First-principles data

DFT-LDA predicts that a (110) slab of Ti2CuAl (space group Pmmm) (t_film = 6.9 Å) has a density of states within about 0.2 eV of the Fermi energy of 1.184 states/eV per atom.

r²SCAN+D3(BJ)-ATM gives Cd substituting for Y (site 3 of 4) in YInN2 (space group Imm2) (1 in 8) (remark: doubtful: it includes the strain energy of another functional's geometry) a substitution energy of 5.7 eV.

GGA-PBEsol predicts that a (110) slab of FeCoB (space group Fmmm) (t_film = 3.5 Å) has a WF of 4.5 eV.

GGA-PBEsol predicts that a thin (010)-oriented layer of TaMo (roughly 14 Å in thickness, a {110} face of the cubic parent, outermost tantalum substituted with tungsten) has a density of states within about 0.2 eV of the Fermi energy of 0.658 states/eV per atom.

r2SCAN meta-GGA predicts that the point defect Zn_Mg in magnesium ferrite (MgFe2O4) (space group Imma) (substitution level 1/4) has a total magnetic moment per cell of 0.000 μB and a maximum local spin moment of 4.082 μB.

r²SCAN+rVV10 predicts that a (110) slab of TiWNi2 (space group P4/mmm) (t_film = 3.7 Å) has a WF of 4.2 eV.

WC predicts that the (100) surface of Pt2GeSi (space group Pmn21) (7.2 Å film) (remark: doubtful: it includes the strain energy of another functional's geometry) has a specific surface energy of 1.6 J m-2.

r²SCAN+rVV10 predicts that a thin (001)-oriented layer of lithium iodide (LiI) (with a thickness of about 15 Å) has an IP of 6.3 eV.

HSE06@PBE gives a (111) slab of cesium tellurium chloride (Cs2TeCl6) (space group Fm-3m) (t_film = 11.6 Å) a conduction band minimum below the vacuum level of 3.2 eV.

GGA-PBE gives Nb substituting for Ti in Hf2ZrTiN4 (space group P2/m) (1 in 4) an a of 5.511 Å, a lattice constant b of 3.185 Å, a unit cell dimension c of 5.520 Å, an average bond length at the dopant site (6 nearest neighbors) of 2.295 Å and a ΔV_atom/V_atom of 0.496 %.

GGA-PBE gives a (100) slab of zirconia (ZrO2) (space group P42/nmc) (t_film = 7.2 Å) a calculated lowest direct band-gap energy E_dir of 3.314 eV. In experiments on ZrO2 (tetragonal, P42/nmc), the smallest direct gap is 5.87 eV (film, nanostructure, 5 nm layers in Al2O3 nanolaminate, Al2O3 absorption subtracted, optical transmission and reflection).

GGA-PBEsol predicts that the neutral point defect v_Ge (site 3 of 3) in Si2CGe (space group Pmm2) (simulation box of 32 atoms) has an average outward relaxation of the first-neighbor shell around the defect of -0.416 Å and a largest host-atom relaxation distance of 0.483 Å.

GGA-PBEsol gives the (001) surface of FeSe2 (space group Pa-3) (5.7 Å film) (remark: doubtful) a conduction band minimum below the vacuum level of 4.7 eV.

DFT-LDA gives a 2D slab of 2H-tin disulfide (space group P-3m1) (1L) a conduction band minimum below the vacuum level of 5.5 eV. In experiments on SnS2 (P-3m1), the electron affinity is 4.24 eV.

RPBE predicts that a sheet of Nb3VS4Se4 (remark: doubtful) has a total magnetic moment per atom of 0.2 μB per atom.

PBE+D3(BJ) gives a 2D slab of Hf2SSe2Te (space group Pm) (1L) a formation enthalpy of -1.2 eV atom⁻¹.